Formula, Space group, Case, Functional, Remark, Result
WTiSiC3, No. 156, "substitutional Ge impurity at the C site (next to 1 Ti and 3 W), 1 in 12", optB86b-vdW, -, density of states within about 0.4 eV of the Fermi level 0.339 states/eV per atom
RbGeSbBr6, No. 149, "neutral Rb interstitial, 27-atom cell", PBEsol, doubtful: the cell's symmetry or starting geometry may have kept it from a lower structure, largest spin moment on one atom 0.376 μB
Ti2CrZn, No. 123, -, PET-OMat-S (machine-learned potential), without LO-TO splitting, top optical phonon 279 cm-1
Mn2FeCo, No. 139, -, MACE-MPA-0 (machine-learned potential), -, energy of formation 0.03 eV/atom
Ni5Si, No. 59, "(0 0 1) facet, 9.8 Å film", MS-PBEl, -, work function 4.26 eV
IrCo6Ni5, No. 71, "(0 0 1) facet, 5.2 Å film", LDA, -, density of states within about 0.2 eV of the Fermi level 1.871 states/eV per atom; spin polarisation near the Fermi level -61.75 %; largest spin moment on one atom 1.849 μB
GaIn5P3Sb3, No. 25, -, LAK, -, hole mass (harmonic mean over directions) 0.228 m_e
ordered Al0.25In0.75As0.25Sb0.75, No. 8, -, PBEsol, -, shear modulus (Hill average) 23.56 GPa; Young's modulus (Hill average) 60.71 GPa; highest zone-centre vibration of the computed cell 318.9 cm⁻¹; energy of mixing from In4AsSb3 and Al4AsSb3 in the I-42m structure 2.240 meV/atom; Poisson's ratio (Hill average) 0.289; Vickers hardness (empirical estimate) 3.557 GPa
ScPd5Te, No. 123, "substitutional Cl impurity at the Te site, 1 in 4", r²SCAN-L, -, density of states within about 0.4 eV of the Fermi level 0.396 states/eV per atom
Ti3Au3Zn3AlGa2, No. 2, -, BEEF-vdW, -, volume 16.3 Å³/atom
ruthenium(IV) oxide, No. 205, "substitutional Nb impurity at the Ru site, 1 in 8", optPBE-vdW, -, density of states within about 0.4 eV of the Fermi level 0.635 states/eV per atom
YbZnSn, No. 186, "(10-10) facet, 8.0 Å film", HSE06, -, work function 4.27 eV
Ta11NbCr4, Pm-3m, -, PET-OMat-S (machine-learned potential), -, transverse speed of sound in a polycrystal 1.483 km/s; elastic Debye temperature 196.5 K
Cs2YbBr4, I4/mmm, -, PBEsol, -, energy of formation -2.11 eV/atom
Ag2CuAl4, R3m, -, r2SCAN, -, density of states within about 0.4 eV of the Fermi level 0.314 states/eV per atom
Ru3IrCo3, P3m1, -, r2SCAN, -, density of states within about 0.4 eV of the Fermi level 0.923 states/eV per atom; spin polarisation near the Fermi level -16.17 %; largest spin moment on one atom 2.032 μB
CaMgC3, No. 31, -, HSE06, doubtful: the cell and its end members may not have kept one structure, energy of mixing from Mg2C3 and Ca2C3 in the Pnnm structure 27.7 meV/atom
Ba4SnS5, No. 87, -, LDA, -, hole mass (harmonic mean over directions) 0.495 m_e; median energy of the optical transitions 4.219 eV
BaCuSi, P-6m2, "(11-20) surface, 8.2 Å film", r2SCAN, -, work function 2.83 eV
BaCu2HfSe4, No. 23, "(1 0 0) facet, 12.6 Å film", MACE-MPA-0 (machine-learned potential), -, surface energy 0.32 J/m2
SnHg3Se4, No. 121, -, rMS-RPBEl, doubtful: the gap is so narrow that the bands may be inverted, mean electron mass 0.24 m_e
Mn5Si3-type Y5Si3, -, "substitutional Re impurity at the Si site, 1 in 12", HSE06, -, density of states within about 0.4 eV of the Fermi level 0.437 states/eV per atom
BaBiO3, R3, "neutral Bi vacancy (site 1 of 2), 30-atom cell", PBEsol+D3(BJ), "doubtful: the moment doesn't fit the electron count, so bands are partly filled on this k-mesh", net spin moment of the cell 1.869 μB; largest spin moment on one atom 0.560 μB
InGa5P5As, Cm, "neutral As interstitial, 36-atom cell", vdW-DF-cx, -, calculated widest gap near the Fermi level 0.224 eV; calculated gap between filled and empty levels 0.000 eV